rhombohedral Bi₂FeO₆Sc [#146]; PET-OMat-S (machine-learned potential); min. optical phonon freq. at Γ (imag. as negative) 81.46 cm⁻¹
tetragonal Cd₃Mg₃Sb₄ [#111]; PBEsol; min. optical phonon freq. at Γ (imag. as negative) -41.20 cm⁻¹
orthorhombic Ag₆AlSb [#25]; MACE-MPA-0 (machine-learned potential); min. optical phonon freq. at Γ (imag. as negative) 48.24 cm⁻¹
rhombohedral AlAsPTl [#160]; LDA; min. optical phonon freq. at Γ (imag. as negative) 50.92 cm⁻¹
trigonal HfSSe [#156]; optB88-vdW; min. optical phonon freq. at Γ (imag. as negative) 110.2 cm⁻¹
Cu2O [Pn-3m]; PBE; min. optical phonon freq. at Γ (imag. as negative) 68.85 cm⁻¹
ZrTa2C3 [P-3m1], +0.8% uniaxial strain along [0001]; r²SCAN; min. optical phonon freq. at Γ (imag. as negative) 93.64 cm⁻¹
rock-salt CaS, ε_[001] = -1%, uniaxial; PBE; min. optical phonon freq. at Γ (imag. as negative) 211.6 cm⁻¹; average high-frequency dielectric constant 5.005; isotropically averaged refractive index n(λ → ∞) 2.237; birefringence n∥ − n⊥ relative to the optic axis 0.004